DFT results

At the HSE06 level, In2S3 (space group R-3c) shows a net moment of 0.00 μB/atom.
At the r2SCAN level, L12 Co3Pt(2 2 1) shows a surface energy of 2.27 J/m2.
According to derived from the RPA on the spins' coupling (on r2SCAN+U's orbitals), spinel CoFe2O4 (space group #227) has a lead of the best antiparallel order over parallel spins by the RPA of 86 meV per magnetic atom.
At the HSE06 level, tetragonal Tl2HgSnTe4 (space group #121) shows a net moment of 0.00 μB/atom.
According to r2SCAN, tetragonal Ba2Ta5O9(1 0 1) (space group #123) has a surface energy of 1.58 J/m2.
At the PBEsol level, rhombohedral Cu9S5(01-15) (space group #166) shows a surface energy of 0.13 J/m2.
According to PBEsol+DMFT at 600 K with a fixed double counting, orthorhombic Pr4CoSn8 (space group #25) (remark: 4f levels left out) has a magnetic ions' share of the states at the poorer edge of the gap by DMFT, taken as 0 if there is no gap or a wide band sets it of 0.00 %.
At the r2SCAN+U+rVV10 level, 2H-CuCrO2 shows a density of 5.66 g/cm³ and an energy above competing phases of -58 meV/atom.